Computed values

The B primary knock-on atom (PKA) in cubic BN [F-43m] (E_PKA = 39.1 eV, single run, coordination 4 N, 184-atom box, 0 K, recoil angle ≈3° to [111] and 3° to a PKA-to-neighbor bond vector, impact parameter b = 0.1 Å for N 1.6 Å ahead) was studied in r2SCAN molecular dynamics, where its distance of the struck atom from its site (at 2.13 fs) equals 0.54 Å, its distance of the struck atom from its site (at 3 fs) equals 0.72 Å, its distance of the struck atom from its site (at 4.51 fs) equals 0.84 Å, its distance of the struck atom from its site (at 6.9 fs) equals 0.75 Å, its distance of the struck atom from its site (at 10.52 fs) equals 0.52 Å and its distance of the struck atom from its site (at 15.48 fs) equals 0.29 Å.
Within r2SCAN molecular dynamics, the As primary knock-on atom (PKA) in cubic AlAs [F-43m] (one 17.2 eV recoil event along [0.75 0.4 1] in a 144-atom cell at 0 K, 4-fold coordinated by Al, launched 54° from the vector to a bonded neighbour, initial line of flight passing 1.4 Å from the As atom 3.8 Å ahead) is found to have a distance of the struck atom from its site (at 60.27 fs) of 3.07 Å, a distance of the struck atom from its site (at 92.13 fs) of 3.90 Å, a distance of the struck atom from its site (at 134.41 fs) of 4.71 Å, a distance of the struck atom from its site (at 201.93 fs) of 5.39 Å, a distance of the struck atom from its site (at 304.2 fs) of 6.00 Å and a distance of the struck atom from its site (at 450.29 fs) of 5.27 Å.